DFT results

Crystal  Symmetry  System  Functional  Result
orthorhombic thorium sesquisulfide (Th₂S₃)  Pnma  -  r²SCAN  reflectance at 58.4 nm by TDDFT 8.7 %; reflectance at 30.4 nm by TDDFT 1.2 %; depth of absorption at 58.4 nm by TDDFT 10.2 nm; depth of absorption at 30.4 nm by TDDFT 31.6 nm
perovskite strontium stannate  Pnma  -  MPB, on r²SCAN with the gap of HSE06  shortest wavelength at which a waveguide's dispersion is anomalous 657 nm
orthorhombic SrBi₂S₄  Pnma  no spin  r²SCAN  density 5.37 g/cm³; cohesive energy 3.54 eV/atom
orthorhombic V₂Mo₃O₁₄  Pmn2₁  -  r²SCAN+U  net magnetic moment 0.00 μB/atom